First-principles data

Q: What does transition-state theory with Eckart tunneling on ωB97M-V//ωB97X-D3(BJ) give for the insertion reaction SiH(CH3)3 + SiHCl → CH3SiH(CH3)SiHClCH3 in the gas phase (remark: this method missed its lab check on rates; may be far slower at low pressure)?
A: The log10 of the reaction probability per collision (100 °C, high-pressure limit) is -16.1, the log10 of the reaction probability per collision (200 °C, high-pressure limit) is -13.9, the log10 of the reaction probability per collision (300 °C, high-pressure limit) is -12.5 and the log10 of the reaction probability per collision (400 °C, high-pressure limit) is -11.4.

Task: estimate the transition-state theory with Eckart tunneling on ωB97M-V//ωB97X-D3(BJ) result for the gas-phase reaction SiBr2I2 + HI → SiBrI3 + HBr (remark: this method missed its lab check on rates).
Answer: log10 of the reaction probability per collision (100 °C, high-pressure limit) -29.1, log10 of the reaction probability per collision (200 °C, high-pressure limit) -23.8, log10 of the reaction probability per collision (300 °C, high-pressure limit) -20.3 and log10 of the reaction probability per collision (400 °C, high-pressure limit) -17.9

Q: What does transition-state theory with Eckart tunneling on ωB97M-V//ωB97X-D3(BJ) give for the vapor-phase conversion of MoI4 into MoH2I4 via H2 oxidative addition (remark: this method missed its lab check on rates; in ωB97M-V at 300 °C it's limited by the product's own Gibbs energy, so only an upper bound; needs a change of spin, so may be far slower; may be far slower at low pressure; a path in another spin may be far faster; the path was sought to a higher form of the product, so it may be slower)?
A: The log10 of the reaction probability per collision (100 °C, singlet path, high-pressure limit) is -20.2, the log10 of the reaction probability per collision (200 °C, singlet path, high-pressure limit) is -16.6, the log10 of the reaction probability per collision (300 °C, singlet path, high-pressure limit) is -14.3 and the log10 of the reaction probability per collision (400 °C, singlet path, high-pressure limit) is -12.6.

Q: What does transition-state theory with Eckart tunneling on ωB97M-V//ωB97X-D3(BJ) give for the metathesis reaction AlF3 + SiCl(CH3)3 → AlClF2 + SiF(CH3)3 in the gas phase (remark: not checked against measurements; overstated, as the saddle lies below the reactants)?
A: The log10 of the reaction probability per collision (100 °C, high-pressure limit) is -1.7, the log10 of the reaction probability per collision (200 °C, high-pressure limit) is -2.4, the log10 of the reaction probability per collision (300 °C, high-pressure limit) is -2.9 and the log10 of the reaction probability per collision (400 °C, high-pressure limit) is -3.2.

Task: estimate the transition-state theory with Eckart tunneling on ωB97M-V//ωB97X-D3(BJ) result for the protolytic cleavage of a ligand from HfCl4 by HN(CH3)2 yielding Hf(N(CH3)2)Cl3 and HCl in the gas phase (remark: this method missed its lab check on rates).
Answer: log10 of the reaction probability per collision (100 °C, high-pressure limit) -12.3, log10 of the reaction probability per collision (200 °C, high-pressure limit) -10.6, log10 of the reaction probability per collision (300 °C, high-pressure limit) -9.5 and log10 of the reaction probability per collision (400 °C, high-pressure limit) -8.7

Q: What does transition-state theory with Eckart tunneling on ωB97M-V//ωB97X-D3(BJ) give for the gas-phase abstraction Ni(N,N,N',N'-tetramethylethylenediamine)Cl2 + Cl → Ni(CH3N(CH2)CH2CH2N(CH3)CH3)Cl2 + HCl (tmeda: tetramethylethylenediamine) (remark: not checked against measurements; spin-contaminated; part of the path wasn't followed, so the barrier may be higher; a lower saddle may exist)?
A: The log10 of the reaction probability per collision (100 °C, high-pressure limit) is -13.0, the log10 of the reaction probability per collision (200 °C, high-pressure limit) is -11.1, the log10 of the reaction probability per collision (300 °C, high-pressure limit) is -9.8 and the log10 of the reaction probability per collision (400 °C, high-pressure limit) is -8.9.

Task: estimate the transition-state theory with Eckart tunneling on ωB97M-V//ωB97X-D3(BJ) result for the gas-phase silylation reaction VOCl3 + SiHCl3 → VO(SiCl3)Cl2 + HCl (remark: not checked against measurements).
Answer: log10 of the reaction probability per collision (100 °C, high-pressure limit) -29.2, log10 of the reaction probability per collision (200 °C, high-pressure limit) -24.2, log10 of the reaction probability per collision (300 °C, high-pressure limit) -20.8 and log10 of the reaction probability per collision (400 °C, high-pressure limit) -18.5

Task: estimate the transition-state theory with Eckart tunneling on ωB97M-V//ωB97X-D3(BJ) result for the gas-phase addition Mo((CH3)3CN)2Cl2 + HI → Mo((CH3)3CNH)((CH3)3CN)Cl2I (remark: not checked against measurements; may be far slower at low pressure).
Answer: log10 of the reaction probability per collision (100 °C, high-pressure limit) -6.3, log10 of the reaction probability per collision (200 °C, high-pressure limit) -5.9, log10 of the reaction probability per collision (300 °C, high-pressure limit) -5.6 and log10 of the reaction probability per collision (400 °C, high-pressure limit) -5.4

Q: What does transition-state theory with Eckart tunneling on ωB97M-V//ωB97X-D3(BJ) give for the gas-phase abstraction Ru(CH2CHCH2)2(cod) + H → Ru(cyclo[CH2CH2CHCHCH2CHCHCH])(CH2CHCH2)2 + H2 (cod: 1,5-cyclooctadiene) (remark: not checked against measurements)?
A: The log10 of the reaction probability per collision (100 °C, high-pressure limit) is -4.1, the log10 of the reaction probability per collision (200 °C, high-pressure limit) is -3.7, the log10 of the reaction probability per collision (300 °C, high-pressure limit) is -3.4 and the log10 of the reaction probability per collision (400 °C, high-pressure limit) is -3.2.

Task: estimate the transition-state theory with Eckart tunneling on ωB97M-V//ωB97X-D3(BJ) result for the gas-phase oxidative addition Rh(C2H4)(acac) + N2H4 → Rh(C2H4)(acac)(NH2)2 (acac: acetylacetonate) (remark: this method missed its lab check on rates; spin-contaminated; may be far slower at low pressure).
Answer: log10 of the reaction probability per collision (100 °C, high-pressure limit) -12.8, log10 of the reaction probability per collision (200 °C, high-pressure limit) -11.3, log10 of the reaction probability per collision (300 °C, high-pressure limit) -10.3 and log10 of the reaction probability per collision (400 °C, high-pressure limit) -9.5

Q: What does transition-state theory with Eckart tunneling on ωB97M-V//ωB97X-D3(BJ) give for the metathesis reaction BHBr2 + SiH4 → BH2Br + SiH3Br in the gas phase (remark: not checked against measurements)?
A: The log10 of the reaction probability per collision (100 °C, high-pressure limit) is -13.9, the log10 of the reaction probability per collision (200 °C, high-pressure limit) is -11.8, the log10 of the reaction probability per collision (300 °C, high-pressure limit) is -10.4 and the log10 of the reaction probability per collision (400 °C, high-pressure limit) is -9.4.

Q: What does transition-state theory with Eckart tunneling on ωB97M-V//ωB97X-D3(BJ) give for the Cu(acac)2 + Al(C2H5)3 → Cu(C2H5)(acac) + Al(C2H5)2(acac) ligand-transfer reaction in the gas phase (acac: acetylacetonate) (remark: not checked against measurements; a far lower saddle may exist; overstated, as the saddle lies below the reactants)?
A: The log10 of the reaction probability per collision (100 °C, high-pressure limit) is -5.0, the log10 of the reaction probability per collision (200 °C, high-pressure limit) is -5.5, the log10 of the reaction probability per collision (300 °C, high-pressure limit) is -5.8 and the log10 of the reaction probability per collision (400 °C, high-pressure limit) is -6.0.